DFT results

Formula; Symmetry; Case; Functional; Result
Pt₄Hf₃Si₄; C2/m; Ge_Si defect (next to 3 Hf and 6 Pt), 1 in 12; r²SCAN; "cell parameter a 7.880 Å; lattice parameter b 13.01 Å; c 4.012 Å; mean dopant–neighbour distance over the 9 closest atoms 2.674 Å; atomic volume change ΔΩ/Ω0 0.602 %"
W₄STe₇; P3m1; -; r²SCAN+rVV10; "cell parameter a 3.487 Å; c 28.03 Å"